First-principles data

elementary step Si2H6* → SiH3SiH2* + H* on Br-covered Mo(110) with 3.6 preadsorbed Br atoms per nm², 1.12 nm² cell / RPBE//rev-vdW-DF2 (remark: a reactant or product has no intact minimum; further bonds break past the saddle) / energy of the transition state relative to the gas-phase reactant: -2.51 eV